DFT results

Formula	Case	Method	Remark	Binding energy of the C 1s photoemission line (zero at the Fermi level, calibrated using one measured line) [eV]
Ru(0001), with a full layer of H in fcc hollows	C atom (in C5H9N2, which has no bond to the surface; bonded to 3 H and N; one of 2 alike) of reacted 1,3-dimethylimidazol-2-ylidene (turned into C5H9N2 (with H from the slab, with no bond to the surface)), coverage 0.99 per nm²	RPBE ΔSCF on r²SCAN+rVV10 geometries	its lab check passed, but had no case like this; other products may be lower; the hole is probably overscreened in this small cell; a charge-transfer final state, so the main line may lie higher	287.28